DFT results

## Pca2_1 Hf0.5Zr0.5O2 (111) slab in vacuum (4 cation layers), c-axis polarization, alternating hafnium and zirconium planes, uptake of 1 OH⁻ per 45 Å² on the positive face and as many H⁺ on the negative face
PBEsol on r2SCAN+rVV10 geometries results
remark: not checked against measurements
surface energy (mean of both faces, relative to the crystal and free H2O at 0 K): 0.96 J/m²
energy relative to the bulk monoclinic (P21/c) phase and free H2O at 0 K: 396.8 meV per cation
energy of the crystal that it was cut from relative to the bulk monoclinic (P21/c) phase: 55.2 meV per cation
energy change from the bare film (per pair of charges put on the faces, taking up H2O, negative if favorable): -2.023 eV

## a free-standing (111) film of 5 cation layers cut from monoclinic (P21/c) ZrO2, with 4 HF taken up on each face per 49 Å² cell
r2SCAN on r2SCAN+rVV10 geometries results
remark: not checked against measurements
surface energy (mean of both faces, relative to the crystal and free HF at 0 K): -0.91 J/m²
energy relative to the bulk monoclinic (P21/c) phase and free HF at 0 K: -280.8 meV per cation
energy change from the bare film (per HF taken up, negative if favorable): -1.735 eV

## free-standing (100) slab of monoclinic (P21/c) HfO2 with 6 cation layers, 2-by-1 cell, both faces clean
PBEsol on r2SCAN+rVV10 geometries results
remark: not checked against measurements
surface energy (mean of both faces): 1.81 J/m²
energy relative to the bulk monoclinic (P21/c) phase: 513.6 meV per cation
magnitude of the difference between its faces' vacuum levels: 0.00 eV

## lead(100) surface in Fm-3m, assuming the surface does not reconstruct
DFT-PBEsol results
remark: not checked against measurements
surface energy: 0.44 J/m²
experimental value: Pb (Fm-3m): mean surface energy = 0.56 J/m² (generally measured just below melting point)

## free-standing (110) film of 11 cation layers cut from zinc blende (F-43m) ZnO, Miller indices referred to a 4.5 × 4.5 × 4.5 Å cell, clean surface
PBEsol on r2SCAN+rVV10 geometries results
remark: not checked against measurements
surface energy (mean of both faces): 1.04 J/m²
energy relative to the bulk wurtzite (P63mc) phase: 185.6 meV per cation
energy of the crystal that it was cut from relative to the bulk wurtzite (P63mc) phase: 13.9 meV per cation
magnitude of the difference between its faces' vacuum levels: 0.00 eV

## unsupported (001) slab of rutile GeO2 (space group P42/mnm) containing 9 cation layers, unpassivated
one-shot HSE06 on r2SCAN+rVV10 orbitals and geometries results
remark: not checked against measurements
surface energy (mean of both faces): 2.20 J/m²
energy relative to the bulk rutile (P42/mnm) phase: 592.4 meV per cation

## dinickel silicide(001) surface in Pnma, outer planes as cut: Si/Ni/Ni/Si at depths of 0.0/0.4/1.2/1.6 Å, axes: 5.0 × 3.7 × 7.0 Å
r2SCAN+rVV10//rev-vdW-DF2 results
remark: not checked against measurements
surface energy (at mid-range chemical potentials): 2.44 J/m²

## substrate-free (-201) film of beta-Ga2O3 (C2/m) made up of 6 cationic layers, indices based on a 12.2 × 3.0 × 5.8 Å unit cell, 2×1 supercell, coverage of 4 HF per 45 Å² on each side
one-shot HSE06 on r2SCAN+rVV10 orbitals and geometries results
remark: not checked against measurements
surface energy (mean of both faces, relative to the crystal and free HF at 0 K): -0.81 J/m²
energy relative to the bulk β (C2/m) phase and free HF at 0 K: -188.4 meV per cation
energy change from the bare film (per HF taken up, negative if favorable): -1.227 eV